Calculated properties

Task: estimate the r2SCAN+rVV10 result for NaLiClBr (Pmm2).
Answer: ΔH$_{mix}$ relative to Li$_{2}$ClBr (P$\bar{4}$m2) and Na$_{2}$ClBr (P$\bar{4}$m2) 10.39 meV per atom

Q: What does BEEF-vdW give for NaLi$_{5}$Cl$_{3}$Br$_{3}$ (P1) (remark: doubtful: it includes the strain energy of another functional's geometry)?
A: The ΔH$_{mix}$ relative to Li$_{2}$ClBr (P$\bar{4}$m2) and Na$_{2}$ClBr (P$\bar{4}$m2) is 6.330 meV per atom.